DFT results

When VMo2Rh3 in Cmmm is calculated with r2SCAN meta-GGA, the bare intraband plasma frequency ħω_p is 6.50 eV, the smallest principal Drude plasma energy ħω_p is 6.12 eV, the first (lowest) plasmon energy is 9.86 eV, the localized surface plasmon resonance quality factor −ε_1/ε_2 at 633 nm is 0.12, the solar-weighted absorptance of an optically thick sample is 31 % and the daylight transmittance of a 10 nm film is 9 %.